α-Al2O3 (space group R-3c), Si on Al's site next to Si on Al's site, charge -1, spin 1/2, about C3 symmetry, nucleus: O with 4 Al at 1.87 to 1.98 Å, 2.69 Å from the atom with the most spin, mean of 3 alike | r²SCAN on HSE06 geometries (remark: this charge is never the stable one; in a test radical the isotropic part was over 25% off the all-electron value) | ¹⁷O hyperfine coupling (A_xx + A_yy + A_zz)/3 -58.1 MHz | axial component of the ¹⁷O hyperfine tensor, (A∥ − A_iso)/2 -7.95 MHz
monoclinic hafnium(IV) oxide, Nb(Hf)-Si(Hf), charge 0, spin 1/2, about C1 symmetry, nucleus: O with 3 Hf at 2.11 to 2.24 Å and 1 Nb at 2.21 Å, 2.21 Å from the atom with the most spin | DD-PBE0 on HSE06 geometries | ¹⁷O hyperfine coupling (A_xx + A_yy + A_zz)/3 0.43 MHz | axial component of the ¹⁷O hyperfine tensor, (A∥ − A_iso)/2 -3.97 MHz | ¹⁷O nuclear quadrupole coupling e²Qq/h -1.07 MHz | integrated spin magnetization in the atom's Voronoi volume 0.032 electrons
monoclinic zirconium(IV) oxide (space group P21/c), S(O) defect, charge +3, spin 1/2, on the O site with 3 Zr at a mean 2.09 Å, about C1 symmetry, nucleus: O with 3 Zr at 2.11 to 2.27 Å and 1 S at 2.20 Å, 2.2 Å from the atom with the most spin | PBEsol on HSE06 geometries (remark: this charge is never the stable one) | ¹⁷O hyperfine coupling (A_xx + A_yy + A_zz)/3 -19.2 MHz | axial component of the ¹⁷O hyperfine tensor, (A∥ − A_iso)/2 -18.2 MHz | ¹⁷O nuclear quadrupole coupling e²Qq/h -3.10 MHz | integrated spin magnetization in the atom's Voronoi volume 0.117 electrons
hafnium zirconate (space group Pc), F(O)-N(O), polar orthorhombic phase, Hf and Zr in alternate (001) planes, charge -1, spin 1/2, on the O site with 1 Hf and 2 Zr at a mean 2.11 Å and the O site with 2 Hf and 2 Zr at a mean 2.19 Å, about C1 symmetry, nucleus: O with 2 Zr at 2.01 to 2.20 Å and 1 Hf at 2.08 Å, 2.2 Å from the atom with the most spin | PBEsol on HSE06 geometries | ¹⁷O hyperfine coupling (A_xx + A_yy + A_zz)/3 -3.70 MHz | axial component of the ¹⁷O hyperfine tensor, (A∥ − A_iso)/2 -2.99 MHz | ¹⁷O nuclear quadrupole coupling e²Qq/h 1.47 MHz | integrated spin magnetization in the atom's Voronoi volume 0.050 electrons